Computed values

crystal, space group, functional, result
Mo3Nb2Ti, "Cmmm, No. 65", DFT-r2SCAN, elastic stiffness C44 33.5 GPa; elastic stiffness C55 27.3 GPa; elastic stiffness C66 84.6 GPa
Ti5TaRu6, Immm, DFT-r2SCAN, EFG Vzz (Ta) -0.33 ×10²¹ V/m²; EFG asymmetry parameter η at the Ta site 0.70; Ta quadrupolar coupling magnitude 25.5 MHz; position of the highest-frequency peak in the tantalum NQR spectrum 5.19 MHz